DFT results

DFT-LDA gives Na2ZnSnSe4 (space group Fmm2, orthorhombic) (remark: doubtful: it includes the strain energy of another functional's geometry) a total energy minus that of the I-42m configuration in which 100% of pairs are unlike of 16.33 meV per atom.
HSE predicts that K2CdSiTe4 (space group Fmm2, orthorhombic) has a total energy minus that of the I-42m configuration in which 100% of pairs are unlike of 33.17 meV per atom.
GGA-PBEsol predicts that BeTl2GeTe4 (space group Fmm2, orthorhombic) has a total energy minus that of the I-42m configuration in which 100% of pairs are unlike of 12.11 meV per atom.